Computed values

Compound & Space group & System & Method & Remark & Result & observed \\
\hline
Co3AgCu4 & Cm & - & r²SCAN & - & smallest first-neighbour distance of cobalt 2.345 Å; maximum first-shell Co–neighbour separation r_max 2.795 Å & - \\
monoclinic AuCl₃ & P2₁/c, no. 14 & - & GW (G0W0@r²SCAN) & - & calculated smallest valence-to-conduction band gap at the same k-point 3.258 eV; median ħω of optical transitions 7.799 eV & - \\
SrTaNO2 & Pmc21 & -2% uniaxial strain along [010] & WC & - & electron effective mass m* 0.65 mₑ & - \\
monoclinic C₈H₄N₂Se₂ & P2₁/c, no. 14 & with the lattice vectors of C₈H₄N₂S₂ & optPBE-vdW & - & reciprocal of the direction-averaged inverse hole effective mass 2.859 mₑ & - \\
tetragonal ZnTe & P4₂/mnm, no. 136 & - & PBEsol+U & - & optical absorption threshold at 10 per micron 2.702 eV; power reflection coefficient at 589 nm 29.44 %; refractive index at 589 nm 3.347; k (589 nm) 0.281; refractive index at 193 nm 1.241; k (193 nm) 2.401 & ZnTe (cubic, point group -43m, F-43m): refractive index 2.93 (single crystal, at 690 nm) \\
tetragonal Ga₅NiLu & P4/mmm, no. 123 & +1.5% (001) biaxial strain & r²SCAN+SOC & - & near-Fermi-level density of states (DOS, window half-width ≈ 0.2 eV) 0.344 states/eV per atom; strain-induced change in total energy 3.827 meV per atom; average in-plane normal stress (+ tensile, − compressive) 2.465 GPa & - \\
orthorhombic ordered Ga₀.₅Al₀.₅P₀.₅Sb₀.₅ & Pmc2₁, no. 26 & - & r²SCAN & - & VRH shear modulus G 41.03 GPa; Young's modulus E in the Hill approximation 102.5 GPa; Poisson's ratio (Voigt–Reuss–Hill average) 0.249; Vickers hardness (empirical model) 6.196 GPa; longitudinal sound speed in the polycrystalline material 5.391 km/s & - \\
hexagonal Fe₆TiGe₄Si₂ & P6/mmm, no. 191 & - & HSE06 & doubtful: this method may have relaxed the cell to another structure than the given one & mean atomic volume 13.8 Å^3/atom & - \\
monoclinic AsFBr₂ & Cm, no. 8 & with the lattice vectors of AsFCl₂ & HSE06+D3(BJ) & doubtful: it relaxed to a cell whose proportions differ from the given one's by over 8% & electron effective mass m* 0.82 mₑ & - \\
Ni7Zn3 & C2/m & no spin & HSE06 & - & near-Fermi-level density of states (DOS, window half-width ≈ 0.4 eV) 0.645 states/eV per atom & - \\
Pt2FeNi2Si2 & C2/m & spins up-up-down & PBEsol & - & nearest-neighbor distance averaged over all atoms 2.358 Å & - \\
BaCa2Zn2Ga2 & R-3m & - & PET-OMat-S (machine-learned potential) & - & heat of formation -0.34 eV atom⁻¹ & - \\